Simulation summary

Formula; Space group; System; Theory; Remark; Result
vapor-phase conversion of RuCl4 and SiH(CH3)3 into RuHCl3 and SiCl(CH3)3 by exchange of ligands; -; -; PW6B95-D3(BJ)//ωB97X-D3(BJ); "not checked against measurements; a ground state's spin is unsure"; activation enthalpy at 298 K relative to the separated reactants on the singlet surface 25.9 kJ mol⁻¹
near-interfacial V_O defect with one H atom added, a-ZrO2 on a-Al2O3; -; 1.9 Å into the amorphous Al2O3 from interface 1; HSE06 hybrid DFT; "one site in one model; a metastable level; the passivant doesn't stay bonded at the defect; this method missed its lab check"; E(+2/+1) − E_V, with E_V of amorphous ZrO2 1.81 eV
WO3 (tungstic oxide); #14; substitutional Sc on the W site (Sc_W); HSE06 hybrid DFT; this charge state isn't settled; "nearest-neighbor Sc-O distance (charge state +3) 1.87 Å; off-center distance of the Sc dopant, charge state +3 0.79 Å; nearest-neighbor Sc-O distance (charge state +2) 1.90 Å; off-center distance of the Sc dopant, charge state +2 0.80 Å; nearest-neighbor Sc-O distance (charge state +1) 1.95 Å; off-center distance of the Sc dopant, charge state +1 0.57 Å"
reaction Rh(MeCp)(chd)(g) + 33/2 O3(g) → Rh(s) + C6H6(g) + 6 CO2(g) + 33/2 O2(g) + 9/2 H2O(g); -; chd: 1,3-cyclohexadiene; optB88-vdW//rev-vdW-DF2; this method missed its lab check, putting depositions too far uphill; "ΔE_elec of reaction -57.44 eV; ΔG_rxn (200 °C, each gas at 1 bar) -64.46 eV; ΔG_rxn (300 °C, each gas at 1 bar) -65.98 eV; ΔG_rxn (400 °C, each gas at 1 bar) -67.46 eV"
atomic H on the Si-terminated hexagonal MoSi2(10-11) surface; -; the most weakly bound atom of an adsorbed layer of 9.8 H atoms/nm² (7 per cell), with the others left on the surface, most stable site; rev-vdW-DF2; -; "largest shift in a host atom's position caused by all hydrogen atoms in the cell 0.34 Å; energy needed to deform the host lattice to accommodate all H atoms in the cell 0.89 eV"
a single Al adatom on graphene under 3% of biaxial tension; -; -; transition-state theory on r2SCAN+rVV10; this method missed its lab check on barriers; "per-path rate constant for hopping in the lowest-barrier direction at 25 °C 3.9e+10 s⁻¹; per-path rate constant for hopping in the lowest-barrier direction at 100 °C 8.6e+10 s⁻¹"
Y2Si2O7 with an amorphous structure; -; one N2 molecule, at one cell's bottleneck, in a ring of 2 Y, 3 Si and 5 O atoms, centred 1.74 Å from the nearest atom of the undisturbed glass, closest contact N to O 2.35 Å; r2SCAN+rVV10; "a learned potential made the glass; bonds of the glass change; a lower path may be missing"; "diffusion jump length λ 5.1 Å; maximum net displacement of a glass atom in the jump over the barrier 0.8 Å; E_TS − E(shallower site) for that single hop at coarser settings 1.82 eV; ΔE‡ for that one hop from the deeper to the shallower site (coarser settings) 2.68 eV"
reaction CH2NH2* → CH2* + NH2* on Al-terminated D0₂₃-ZrAl3(110); -; -; harmonic transition-state theory on optB88-vdW//rev-vdW-DF2; the same calculation in rev-vdW-DF2 missed its lab check on barriers; "200 °C forward rate constant, log10(k/s⁻¹) -0.5; 300 °C forward rate constant, log10(k/s⁻¹) 2.1; 400 °C forward rate constant, log10(k/s⁻¹) 4.0; log₁₀(k_−1/s⁻¹), reverse step, per site with θ = 1 for each reacting adsorbate, T = 300 °C -9.9"
adsorbed CH3CHCHNCH3 → adsorbed CH3CCHNCH3 + adsorbed H on θ-CuAl2(101) with Al/Cu termination; -; -; harmonic transition-state theory on rev-vdW-DF2; "this method missed its lab check on barriers; the surface itself rearranges"; log₁₀(k_−1/s⁻¹), reverse step, per site with θ = 1 for each reacting adsorbate, T = 300 °C 6.2
gaseous Nb(CH3O)(CO)4; -; -; ωB97X-D3(BJ); -; net dipole moment 3.20 D
c-boron nitride; -; antisite B on the N sublattice (B_N), net spin 2 μB at charge 0 and 1 μB at charge -1; HSE06 hybrid DFT; "the spin is unsure; from an extrapolated curve; such barriers missed their lab check, and real ones can be far lower"; "ΔE_b for electron capture, q = 0 (classical, from potential energy curves along the configuration coordinate) 1.77 eV; classical h⁺ capture barrier (CCD curve crossing, q_initial = -1) 1.27 eV"
Zn4SeS3; #215; substitutional Sr on the Zn site (Sr_Zn), an ordered alloy; HSE06 hybrid DFT; -; "nearest-neighbor Sr-S distance (charge state 0) 2.72 Å; off-center distance of the Sr dopant, charge state 0 0.16 Å"